{"formula": "Hf4ZrTiN6", "sg": "P3", "case": "neutral N vacancy (V(N)), relative to the pure elements, supercell of 36 atoms", "xc": "HSE", "remark": "doubtful: it includes the strain energy of another functional's geometry", "formation energy [eV]": 3.32}
{"formula": "In3AlP2As2", "sg": "P3m1", "case": "neutral Al interstitial, 32-atom cell, from the pure elements", "xc": "MACE-MPA-0 (machine-learned potential)", "formation energy [eV]": 1.62}
{"formula": "TaW3S7Se", "sg": "Cm", "case": "neutral S interstitial (S(i)), relative to the pure elements, supercell of 24 atoms", "xc": "rVV10", "remark": "doubtful: the cells may differ in a second way, such as a distortion that only some of them made, so their differences needn't come from the stated change", "formation energy [eV]": 2.48}
{"formula": "RhPt2Zn", "sg": "Cmmm", "case": "neutral Zn vacancy (V(Zn)), relative to the pure elements, supercell of 32 atoms", "xc": "r²SCAN", "formation energy [eV]": 1.76}
{"formula": "Mn2Au9Ag", "sg": "P4/mmm", "case": "neutral interstitial H atom (H(i)), relative to the pure elements, supercell of 24 atoms", "xc": "r²SCAN", "remark": "not the ground state", "formation energy [eV]": 1.00}
{"formula": "RuRh6Pd", "sg": "P4/mmm", "case": "neutral Rh vacancy (next to 2 Pd, 8 Rh and 2 Ru), 32-atom cell, from the pure elements", "xc": "GGA-PBEsol", "formation energy [eV]": 2.07}
{"formula": "WMoCu2Al8", "sg": "P312", "case": "neutral Cu vacancy (V(Cu)) (next to 9 Al and 3 Mo), relative to the pure elements, supercell of 36 atoms", "xc": "r²SCAN", "formation energy [eV]": 1.23}
{"formula": "Sc5AuAl4", "sg": "P4/mmm", "case": "neutral Sc vacancy (V(Sc)) (site 3 of 3), relative to the pure elements, supercell of 40 atoms", "xc": "r2SCAN-L", "remark": "doubtful: it includes the strain energy of another functional's geometry", "formation energy [eV]": 1.45}
{"formula": "HgZn5S3Te3", "sg": "P3m1", "case": "neutral Te interstitial (Te(i)), relative to the pure elements, supercell of 36 atoms", "xc": "GGA-PBEsol", "formation energy [eV]": 1.59}
{"formula": "La2YLuO6", "sg": "P21/c", "case": "neutral Y-on-Lu antisite, 40-atom cell, from the pure elements", "xc": "r²SCAN", "formation energy [eV]": 0.11}
{"formula": "Hf5In3", "sg": "Cmmm", "case": "neutral interstitial B atom (B(i)), Hf-rich limit, 32-atom supercell", "xc": "N12", "remark": "doubtful: it includes the strain energy of another functional's geometry", "formation energy [eV]": -1.06}
{"formula": "SrBiAs", "sg": "Cmcm", "case": "neutral Sr vacancy (V(Sr)), relative to the pure elements, supercell of 30 atoms", "xc": "vdW-DF3-opt1", "remark": "doubtful: it includes the strain energy of another functional's geometry", "formation energy [eV]": 3.53}